DFT results

LDA+U run on Ba2ErTaO6 (space group Fm-3m) finished: net spin moment = 0.3 μB per atom
r2SCAN run on GaAlNSb (space group P4̄m2) finished: minimum optical phonon frequency ω_min at the Γ point (imaginary modes negative) = -64.90 cm-1
HSE06 run on Hf₂TiS₃ (space group P6̄2c) finished: enthalpy of formation = -1.6 eV/atom
r2SCAN+D3(BJ)-ATM run on NaAsTi₂O₆ (space group C2/m) finished: enthalpy of formation = -2.5 eV/atom